Formula & Case & Functional & Remark & Total electron impact ionisation cross-section at 70 eV [Å²] & Total electron impact ionisation cross-section at 100 eV [Å²] & Total electron impact ionisation cross-section at 200 eV [Å²] & Total electron impact ionisation cross-section at 500 eV [Å²] & Total electron impact ionisation cross-section at 1000 eV [Å²] \\
\hline
gaseous AlH2Ph & name: dihydrido(phenyl)aluminium & binary-encounter-Bethe (BEB) theory on G0W0 levels//ωB97X-D3(BJ) & not checked against measurements & 18.1 & 17.3 & 13.3 & 7.63 & 4.58 \\